With PET-OMat-S+D3(BJ) (machine-learned potential), we obtain for 1T-SnSSe (+1.6% biaxial strain parallel to (0001), zero out-of-plane strain) a total energy per atom referenced to zero strain of 5.294 meV atom⁻¹ and an average of the two in-plane principal stresses (tension taken as positive) of 2.110 GPa.